Calculated properties

With binary-encounter-Bethe (BEB) theory on Hartree-Fock orbitals with an ωB97M-V threshold, we obtain for gaseous VI (name: vanadium monoiodide) (remark: not checked against measurements; its ionization threshold is unsure) a total electron-impact ionization cross section at 8 eV of 0.240 Å², a total electron-impact ionization cross section at 10 eV of 1.21 Å², a total electron-impact ionization cross section at 12 eV of 2.92 Å², a total electron-impact ionization cross section at 15 eV of 5.26 Å², a total electron-impact ionization cross section at 20 eV of 7.87 Å² and a total electron-impact ionization cross section at 30 eV of 10.4 Å².